*AlH3 → *AlH2 + *H over Ru(0001)
functional: harmonic transition-state theory on rev-vdW-DF2
remark: this method missed its lab check on barriers
log10 of the forward rate constant in s⁻¹ (200 °C): 13.0
log10 of the forward rate constant in s⁻¹ (300 °C): 13.1
log10 of the forward rate constant in s⁻¹ (400 °C): 13.1
log10 of the backward rate constant in s⁻¹ (300 °C, per site at unit coverages): 12.6
log10 of the reaction probability per collision from the gas (300 °C): 0.0

SiO2 (amorphous, surface OH: 4.1 nm⁻²), band of the Si-O stretch of OH bonded to Si (mixed with the motion of the slab's own bonds; the lower in wavenumber of 2 such; 2 modes per cell) at the reacting site before the step O-H* + O-HfCl3* → (O)2HfCl2* + HCl (earlier: HfCl4 binds at O-H and loses Cl as HCl), cell area 1.5 nm²
functional: PBEsol
remark: not checked against measurements; one small patch, and a learned potential made the glass
infrared intensity (per cell, field normal to the surface): 50 km/mol

a-InGaZnO4 (cooling rate 270 K/ps), Zn atom (bonded to 4 O; 3.74 Å from the defect) at interstitial H (charge -1; as H on metal; nearest metals In at 1.9 Å, In at 1.9 Å, Zn at 2.9 Å, Ga at 3.1 Å and Zn at 3.7 Å)
functional: LAK on r2SCAN geometries
remark: such values missed their lab check; a learned potential made the glass; usually not the lowest form at this charge
quadrupole coupling C_Q of ⁶⁷Zn: -33.1 MHz

diamond cubic silicon, complex formed by C in an interstitial position and O in an interstitial position (C_i–O_i), charge +1, Cs symmetry, local vibrational mode: the 2nd highest of 4
functional: HSE06 at r2SCAN's lattice
harmonic wavenumber (64-site cell, one k-point): 796 cm-1

gas-phase dissociative electron attachment e⁻ + TeH(OMe) → TeH⁻ + OCH3
functional: B2GP-PLYP-D3(BJ)//ωB97X-D3(BJ)
remark: not checked against measurements
thermochemical threshold energy at 0 K: 0.06 eV

monoclinic HfO2 (P21/c), S on O's site, on the O site with 3 Hf neighbours at a mean 2.08 Å, net spin 1 μB at charge +1 and 0 μB at charge 0
functional: HISS
remark: it has rearranged away from the named sites; one charge is never the lowest (negative U); the host also self-traps holes; such values missed their lab check
emission width at 0 K (hole capture at charge 0): 0.46 eV